First-principles data

When an Al interstitial in α-gallia [R-3c, no. 167] (dopant-favourable growth limit, μ_Al − μ_Al(elemental) = -3.27 eV) is calculated with r²SCAN with HSE06 band edges + a hydrogenic model with r²SCAN's band mass (remark: a lower state may be missing; not checked against measurements), the defect formation energy ΔHD,q (q = +2, EF = EV) is -2.63 eV, the defect formation energy ΔHD,q (q = +1, EF = EV) is 1.93 eV and the defect formation energy ΔHD,q (q = 0, EF = EV) is 6.55 eV.
We ran r²SCAN + transition-state theory on amorphous InGaZnO4 containing an H_i defect (168-atom supercell, sample 7) (remark: a learned potential made the glass; the activation energy is too high, to judge by measurements) and found that its Ea(D) of the defect (q = +1, 100–400 °C) is 1.15 eV and its common logarithm of the pre-exponential diffusion constant D₀ in cm² s⁻¹, charge state +1, 100 to 400 °C is -2.1.
We ran r²SCAN+rVV10 on r²SCAN geometries on an Mo atom dissolved interstitially in amorphous SiBCN with 8% H content (mean of per-cell minimum-energy sites) (remark: not checked against measurements; the glass is a bond-switching model; charge or spin leaves the guest in some cells; the guest binds to a flaw of the glass in some cells; a charge between them is left out, as it didn't stay on the guest; inside a band) and found that its E(4+/2+) - E_VBM is -0.51 eV.
We ran HSE06 on r²SCAN geometries on an O atom (bonded to 2 In and 1 Ga; 3.14 Å from the defect) at an O vacancy (charge +2; the missing O was bonded to 1 In, 1 Ga and 1 Zn; nearest metals Ga at 1.9 Å, In at 2.1 Å, Zn at 2.3 Å, Zn at 3.2 Å and Zn at 3.3 Å) in amorphous In-Ga-Zn oxide (In:Ga:Zn = 1:1:4) (remark: such values missed their lab check; a learned potential made the glass; includes a lasting rearrangement of the glass) and found that its nuclear quadrupole coupling constant C_Q of ¹⁷O is 5.39 MHz.
When Si-site Li in zinc-blende Ge0.5Si0.5 is calculated with DD-RSH-CAM (remark: a charge may not be stable), the E(+/0) - E_VBM is 0.07 eV and the E_CBM - E(+/0) is 0.94 eV.
We ran scalar-relativistic r²SCAN on the isolated neutral Be–Rh diatomic system (lowest-lying state found, classical elastic scattering, repulsive part of the interaction, Be initially at rest, vs. Rh lab kinetic energy) (remark: not checked against measurements) and found that its −(1/N)(dE/dx)_n at E = 1242 eV is 392 eV Å², its −(1/N)(dE/dx)_n at E = 3726 eV is 658 eV Å², its −(1/N)(dE/dx)_n at E = 12418 eV is 988 eV Å² and its −(1/N)(dE/dx)_n at E = 37255 eV is 1250 eV Å².
We ran PBE0-D3(BJ)//ωB97X-D3(BJ) on the gas-phase dissociative ionization e⁻ + AlH2(NHtBu) → AlH2⁺ + NHtBu + 2 e⁻ (remark: not checked against measurements) and found that its thermochemical reaction threshold ΔE(0 K) is 11.37 eV.
We ran scalar-relativistic r²SCAN on an isolated pair of neutral Tc and Sn atoms (lowest electronic state found, spin-unrestricted) and found that its Nα − Nβ at R = 1.5 Å is 3, its Nα − Nβ at R = 1.6 Å is 3, its Nα − Nβ at R = 1.8 Å is 3 and its Nα − Nβ at R = 2 Å is 3.
When Ta(N(CH3)2)3(NH) adsorbed on N-terminated ε-TaN(10-11) is calculated with optB88-vdW//rev-vdW-DF2 (remark: the same calculation in rev-vdW-DF2 missed its lab check), the reaction energy to form it from solid tantalum and gaseous CH4, NH3 and H2 is -0.53 eV.
We ran r²SCAN ΔSCF on a metal with a share of the trapped electrons at an O vacancy holding one H (charge -1; with two electrons trapped on metals) in amorphous In-Ga oxide (In:Ga = 2:1) (remark: not checked against measurements; a learned potential made the glass; without the cell's charged background, about 0.2 eV higher per unit of positive charge; some sites may ionize in a larger cell; most sites are probably less stable than at charge +1) and found that its ΔEB(In 3d) relative to the In average in the defect-free film (mean of 5 sites where the atom is In) is -0.31 eV, its minimum In 3d core-level shift (CLS) across 5 In sites, referenced to the mean In binding energy in the defect-free film is -0.63 eV and its In 3d BE shift vs. the defect-free film's In mean (highest of 5 sites occupied by In) is -0.12 eV.
When S at the Rh(111)/TaN(0001) coincidence interface with Ta-terminated WC-type TaN (solute coverage 1 atom per 1.00 nm², 16:13 coincidence cell, 13.9° rotation, TaN strained 1.5% and 1.5%) is calculated with GGA-PBEsol (remark: the same calculation in r2SCAN missed its lab check; an idealized interface, with no sites tried inside the TaN; the conductor would break within itself first), the solute-induced change in the work of separation per solute atom in the Rice-Wang model, solute on the TaN side after fracture (negative = embrittling) is -4.11 eV.
When a Sb substitutional next to a Zn substitutional in elemental silicon (Si) (charge 0, spin 1/2, about Cs symmetry, nucleus: Sb with 3 Si at 2.54 Å and 1 Zn at 2.57 Å, part of the defect, 3.91 Å from the atom with the most spin) is calculated with PBEsol on HSE06 geometries (remark: probably depends on the cell's size), the ¹²¹Sb nuclear quadrupole coupling constant is 264 MHz and the Voronoi spin population of the atom is 0.007 electrons.
We ran PBE0-D3(BJ)/SMD//B3LYP-D4 on the aqueous reaction HF + Si(OH)(GeH3)3 → SiF(OH)(GeH3)2 + GeH4 (undissociated molecules at 1 mol/L in pure water, no explicit solvent) (remark: checked against only a few measurements; the continuum hydrates HF too weakly) and found that its G(products) − G(reactants) at 25 °C is -99.8 kJ/mol.
When an O atom (bonded to Al and 2 Ru of the surface) of reacted N2O (split into N2 (on Ru) and O (on Al and Ru)) on clean RuAl(110) surface (1.00 nm⁻² coverage) is calculated with RPBE ΔSCF on r²SCAN+rVV10 geometries (remark: not checked against measurements; other products may be lower), the O 1s core-level shift (CLS) from O bound to N in gas-phase N2O after conversion to the vacuum scale by adding the adsorbate-free surface's work function is -7.14 eV.
We ran r²SCAN-D4//ωB97X-D3(BJ) on dissociative electron capture by gaseous FeF2(CO) to give FeF(CO) + F⁻ (remark: not checked against measurements) and found that its thermochemical reaction threshold ΔE(0 K) is 1.22 eV.
We ran LAK on r²SCAN geometries on an O atom (bonded to 3 In and 1 Zn; 3.06 Å from the defect) at an O vacancy holding two H (charge 0; as two H on metals; the missing O was bonded to 2 In, 1 Ga and 1 Zn; nearest metals In at 2.1 Å, In at 2.1 Å, Ga at 2.3 Å, Zn at 2.8 Å and Ga at 3.3 Å) in amorphous In-Ga-Zn oxide (In:Ga:Zn = 3:1:2) (remark: such values missed their lab check; a learned potential made the glass; includes a lasting rearrangement of the glass) and found that its nuclear quadrupole coupling constant C_Q of ¹⁷O is 2.40 MHz.
When the reaction HfCp2Cl2 → Hf(C5H5)2Cl* + Cl* (HfCp2Cl2 = dichlorobis(cyclopentadienyl)hafnium) at a full inhibitor layer of acetic acid (bound by AcOH → C2H3O2* + ½ H2; 7.6 per nm²), less one molecule per cell, on clean Ru(0001) surface (10 Pa gas pressure, 1.57 nm² cell) is calculated with transition-state theory on optB88-vdW//r²SCAN+rVV10 (remark: not checked against measurements; an unconfirmed saddle; with estimated vibrations), the Ea(from adsorbed state, 250 °C) in the Arrhenius rate law is 1.74 eV, the log10 of the forward rate constant from the adsorbed state (s⁻¹) at 250 °C is -5.1 and the log10 of the forward rate per site in s⁻¹ at 250 °C, ignoring the reverse reaction is -13.6.
When one triplet O2 molecule in amorphous HfSiO4 (at one cell's lowest site, centred 2.68 Å from the nearest atom of the undisturbed glass, closest contact O to O 2.68 Å) is calculated with r²SCAN on r²SCAN+rVV10 geometries (remark: not checked against measurements; a learned potential made the glass; the search can miss sites where the gas takes an electron or reacts), the E(host + dissolved gas) − E(host) − E(free gas) is 0.08 eV.
When the transition state for the gas-phase silylation reaction MoO2F2 + Si2H6 → MoO2(SiH3)F + SiH3F (on the singlet potential energy surface) is calculated with ωB97X-D3(BJ), the imaginary-mode wavenumber (magnitude) is 183 1/cm, the r_Mo–Si (extra reactant–reactant bond) is 2.73 Å, the Mo-Si Mayer bond order (extra bond between the reactants) is 0.39 and the net Hirshfeld charge on the first reactant moiety is -0.12 e.
We ran r²SCAN-D4/SMD//B3LYP-D4 with no outer waters on the aqueous-phase ligand substitution step [Mn(NH3)3(H2O)3]²⁺ + NH3 ⇄ [Mn(NH3)4(H2O)2]²⁺ + H2O (remark: the same calculation in ωB97M-V/SMD missed its lab check; the method's mean absolute error on like measurements is 8.8 log units) and found that its log10 of the complex formation constant at 25 °C is 2.6.
When an O atom (neighbours Zn at 1.93 Å (which has 3 O), Zn at 1.94 Å (4 O), Zn at 2.04 Å (4 O), Zn at 2.10 Å (4 O); 2.91 Å from the defect) at an O vacancy (charge +1; the missing O was bonded to 4 Zn; nearest metals Zn at 1.5 Å, Zn at 2.0 Å, Zn at 2.0 Å, Zn at 2.9 Å and Zn at 3.5 Å) in amorphous GaZnO_x (Ga/Zn = 1/5) is calculated with HSE06 on r²SCAN geometries (remark: not checked against measurements; a learned potential made the glass; this form is never the stable one in HSE06), the ¹⁷O Fermi contact term is -33.7 MHz, the principal ¹⁷O hyperfine coupling constant of smallest magnitude is -24.2 MHz, the oxygen-17 principal hyperfine parameter A of intermediate magnitude is -24.5 MHz and the ¹⁷O hyperfine principal value (largest in magnitude) is -52.5 MHz.
When HI adsorbed on hydroxylated anatase TiO2(001), with 4.7 terminal OH per nm² (coverage 0.78 per nm², intact) is calculated with ωB97M-V//r²SCAN+rVV10 (remark: not checked against measurements; the real surface's reconstruction is left out; at best metastable, as a reacted form is lower in r2SCAN+rVV10), the ΔE_ads (negative means binding) is -0.29 eV.
We ran RPBE on a single Cu adatom on the W(110) surface alloy with 25 at.% Zr in the outermost layer (remark: not checked against measurements; the added element's arrangement is assumed) and found that its minimum activation energy for surface diffusion by hopping is 0.640 eV.
We ran transition-state theory on ωB97M-V//r²SCAN+rVV10 on the reaction O-H* + Ta(NMe2)5 → O-Ta(NMe2)4* + HNMe2 (Ta(NMe2)5 = pentakis(dimethylamido)tantalum) at a full inhibitor layer of acetic acid (bound by AcOH + OH* → C2H3O2* + H2O; 0.7 per nm²) on methylated a-SiO2 (SiOCH model) with 2.8 Si-CH3 and 1.4 OH per nm² (10 Pa gas pressure, 1.45 nm² cell) (remark: not checked against measurements; one patch of a glass that a learned potential made; the slab may have a lower form; with estimated vibrations) and found that its Ea(from adsorbed state, 250 °C) in the Arrhenius rate law is 0.94 eV, its log10 of the forward rate constant from the adsorbed state (s⁻¹) at 250 °C is 4.8, its log10 of the rate constant of the reverse reaction in s⁻¹ at 250 °C is 1.3 and its lg of the reactive collision probability at the surface at 250 °C is -8.8.
We ran r²SCAN on Cl occupying Ru sites at the coincidence-lattice interface of RuAl(110) against Ti-terminated TiN(111) (solute coverage 1 atom per 1.64 nm², 13:21 coincidence cell, 11.3° rotation, TiN strained 1.7% and -1.2%) (remark: not checked against measurements; an idealized interface, with no sites tried inside the TiN) and found that its E_seg at the most stable segregation site, relative to a substitutional site in bulk RuAl (negative if bound) is -1.30 eV.
We ran ωB97M-V//ωB97X-D3(BJ) on gaseous NbO(NH2) (name: amidooxoniobium) (remark: a ground state's spin is unsure; spin-contaminated) and found that its ΔE for anion relaxation from the neutral equilibrium structure is -0.10 eV.
When the unimolecular decomposition of MoHF3(g) to MoHF2(g) and F(g) is calculated with B2GP-PLYP-D3(BJ)//ωB97X-D3(BJ) (remark: not checked against measurements), the bond dissociation energy D_0 is 5.20 eV.
We ran r²SCAN on interstitial O in Ti2AlC [P63/mmc] (under 1 bar of O2, if no compound forms) (remark: not checked against measurements; beyond the dilute limit, so only a formal value) and found that its common logarithm of the equilibrium O-to-host atom ratio in solid solution at 100 °C is 49.2, its common logarithm of the equilibrium O-to-host atom ratio in solid solution at 400 °C is 25.0 and its common logarithm of the equilibrium O-to-host atom ratio in solid solution at 800 °C is 13.8.
When Hf-site Sr next to a H interstitial in monoclinic hafnium dioxide (overall spin moment 0 μB when the defect charge is +1, 1 μB when it is 0) is calculated with HISS + one-dimensional multiphonon theory with HSE06 coupling (remark: one charge is never the lowest (negative U); the host also self-traps holes; other routes probably dominate; such values missed their lab check badly, and real capture can be far faster), the σp (direct multiphonon, 300 K, q = 0) is 1.9e-22 cm².
We ran rev-vdW-DF2 on an adlayer of dmap on Ni/Si-terminated NiSi(111) (1.54 nm² cell, dmap: 1-dimethylamino-2-propoxide) (remark: not checked against measurements; a forced packing, past saturation) and found that its mean formation energy per adsorbate at 4.5 per nm², referenced to CH4(g), H2O(g), NH3(g) and H2(g) is 3.69 eV.
We ran r²SCAN + spin-orbit coupling on Pd5InP [P4/mmm] (r2SCAN structure) and found that its Fermi velocity averaged over the Fermi surface is 7.01 ×10⁵ m/s.
When the isolated neutral Rb–Os diatomic system (most stable electronic state found within the spin-unrestricted approach) is calculated with scalar-relativistic r²SCAN, the Nα − Nβ at R = 1.4 Å is 1, the Nα − Nβ at R = 1.5 Å is 1, the Nα − Nβ at R = 1.6 Å is 1, the Nα − Nβ at R = 1.8 Å is 1, the Nα − Nβ at R = 2 Å is 1 and the Nα − Nβ at R = 2.2 Å is 3.